crystal	system	functional	remark	result
CH$_3$CH$_2$CH$_2$CH$_3$ adsorbed on RuAl(110) exposing both Al and Ru atoms	-	detailed balance with unit sticking on optB88-vdW//rev-vdW-DF2	the same calculation in rev-vdW-DF2 missed its lab check on binding energies	log10 of the thermal desorption rate constant k$_{des}$ in s⁻¹ at 200 °C 8.4; log10 of the thermal desorption rate constant k$_{des}$ in s⁻¹ at 300 °C 9.6; log10 of the thermal desorption rate constant k$_{des}$ in s⁻¹ at 400 °C 10.5
Al(CH3O)(CH3)2 adsorbed on Al-terminated D023-ZrAl3(110)	-	detailed balance with unit sticking on r2SCAN+rVV10//rev-vdW-DF2	the same calculation in rev-vdW-DF2 missed its lab check on binding energies; some starts fell apart, so it may be short-lived	log10 of the thermal desorption rate constant k$_{des}$ in s⁻¹ at 200 °C -3.5; log10 of the thermal desorption rate constant k$_{des}$ in s⁻¹ at 300 °C 0.3; log10 of the thermal desorption rate constant k$_{des}$ in s⁻¹ at 400 °C 3.0
Al(N(CH$_3$)$_2$)2(CH$_3$)* on Al$_3$Ta(110) (Al-terminated)	-	detailed balance with unit sticking on r2SCAN+rVV10//rev-vdW-DF2	the same calculation in rev-vdW-DF2 missed its lab check on binding energies	log10 of the thermal desorption rate constant k$_{des}$ in s⁻¹ at 400 °C -2.3
Hf(CH3O)(MeCp)2(CH3) adsorbed on Si-terminated HfSi(210) (axes b < c < a)	-	detailed balance with unit sticking on rev-vdW-DF2	this method missed its lab check on binding energies	log10 of the thermal desorption rate constant k$_{des}$ in s⁻¹ at 200 °C 2.0; log10 of the thermal desorption rate constant k$_{des}$ in s⁻¹ at 300 °C 5.3; log10 of the thermal desorption rate constant k$_{des}$ in s⁻¹ at 400 °C 7.7
Cu(dmap)2 adsorbed on Al-terminated θ-CuAl2(001)	dmap: 1-dimethylamino-2-propoxide	detailed balance with unit sticking on rev-vdW-DF2	this method missed its lab check on binding energies; a bond is so stretched that an adsorbate may be little more than its pieces	log10 of the thermal desorption rate constant k$_{des}$ in s⁻¹ at 200 °C -31.0; log10 of the thermal desorption rate constant k$_{des}$ in s⁻¹ at 300 °C -22.2; log10 of the thermal desorption rate constant k$_{des}$ in s⁻¹ at 400 °C -16.0
Al(C2H5)2(dmap) adsorbed on Al/Cu-terminated η2-CuAl(001) (axes b < c < a)	dmap: 1-dimethylamino-2-propoxide	detailed balance with unit sticking on optB88-vdW//rev-vdW-DF2	the same calculation in rev-vdW-DF2 missed its lab check on binding energies	log10 of the thermal desorption rate constant k$_{des}$ in s⁻¹ at 200 °C -3.9; log10 of the thermal desorption rate constant k$_{des}$ in s⁻¹ at 300 °C 0.1; log10 of the thermal desorption rate constant k$_{des}$ in s⁻¹ at 400 °C 2.9
AlCl2I* on Al-terminated Ni2Al3(10-11)	-	detailed balance with unit sticking on rev-vdW-DF2	this method missed its lab check on binding energies	log10 of the thermal desorption rate constant k$_{des}$ in s⁻¹ at 200 °C -11.0; log10 of the thermal desorption rate constant k$_{des}$ in s⁻¹ at 300 °C -6.2; log10 of the thermal desorption rate constant k$_{des}$ in s⁻¹ at 400 °C -2.8
CH$_3$C(CH$_3$)NH adsorbed on HfN(100) exposing both Hf and N atoms	-	detailed balance with unit sticking on optB88-vdW//rev-vdW-DF2	the same calculation in rev-vdW-DF2 missed its lab check on binding energies	log10 of the thermal desorption rate constant k$_{des}$ in s⁻¹ at 200 °C -3.1; log10 of the thermal desorption rate constant k$_{des}$ in s⁻¹ at 300 °C 0.5; log10 of the thermal desorption rate constant k$_{des}$ in s⁻¹ at 400 °C 3.1
AlF3 adsorbed on Pt(111)	-	detailed balance with unit sticking on r2SCAN+rVV10//rev-vdW-DF2	the same calculation in rev-vdW-DF2 missed its lab check on binding energies	log10 of the thermal desorption rate constant k$_{des}$ in s⁻¹ at 200 °C 1.7; log10 of the thermal desorption rate constant k$_{des}$ in s⁻¹ at 300 °C 4.1; log10 of the thermal desorption rate constant k$_{des}$ in s⁻¹ at 400 °C 5.7
MoOI3 adsorbed on Mo/Si-terminated tetragonal MoSi2(110)	-	detailed balance with unit sticking on rev-vdW-DF2	this method missed its lab check on binding energies	log10 of the thermal desorption rate constant k$_{des}$ in s⁻¹ at 200 °C -38.3; log10 of the thermal desorption rate constant k$_{des}$ in s⁻¹ at 300 °C -28.2; log10 of the thermal desorption rate constant k$_{des}$ in s⁻¹ at 400 °C -21.2
SiCl3F adsorbed on Co/Si-terminated CoSi2(110)	-	detailed balance with unit sticking on rev-vdW-DF2	this method missed its lab check on binding energies	log10 of the thermal desorption rate constant k$_{des}$ in s⁻¹ at 200 °C 12.4; log10 of the thermal desorption rate constant k$_{des}$ in s⁻¹ at 300 °C 12.9; log10 of the thermal desorption rate constant k$_{des}$ in s⁻¹ at 400 °C 13.3
Ni(CH2CHCH2)2 adsorbed on Ni-terminated δ-Ni2Si(100) (axes b < a < c)	-	detailed balance with unit sticking on r2SCAN+rVV10//rev-vdW-DF2	the same calculation in rev-vdW-DF2 missed its lab check on binding energies	log10 of the thermal desorption rate constant k$_{des}$ in s⁻¹ at 200 °C -17.5; log10 of the thermal desorption rate constant k$_{des}$ in s⁻¹ at 300 °C -11.3; log10 of the thermal desorption rate constant k$_{des}$ in s⁻¹ at 400 °C -7.0
adsorbed CH2CF2 on Ir(100)	-	detailed balance with unit sticking on RPBE//rev-vdW-DF2	the same calculation in rev-vdW-DF2 missed its lab check on binding energies	log10 of the thermal desorption rate constant k$_{des}$ in s⁻¹ at 200 °C 9.2; log10 of the thermal desorption rate constant k$_{des}$ in s⁻¹ at 300 °C 10.5; log10 of the thermal desorption rate constant k$_{des}$ in s⁻¹ at 400 °C 11.4
adsorbed AlFI$_2$ on Al-terminated NiAl(100)	-	detailed balance with unit sticking on rev-vdW-DF2	this method missed its lab check on binding energies	log10 of the thermal desorption rate constant k$_{des}$ in s⁻¹ at 200 °C -14.0; log10 of the thermal desorption rate constant k$_{des}$ in s⁻¹ at 300 °C -8.7; log10 of the thermal desorption rate constant k$_{des}$ in s⁻¹ at 400 °C -4.9
CH$_3$NC(CH$_3$)NCH$_2$_ads on copper (111)	-	detailed balance with unit sticking on optB88-vdW//rev-vdW-DF2	the same calculation in rev-vdW-DF2 missed its lab check on binding energies	log10 of the thermal desorption rate constant k$_{des}$ in s⁻¹ at 200 °C 2.6; log10 of the thermal desorption rate constant k$_{des}$ in s⁻¹ at 300 °C 5.3; log10 of the thermal desorption rate constant k$_{des}$ in s⁻¹ at 400 °C 7.2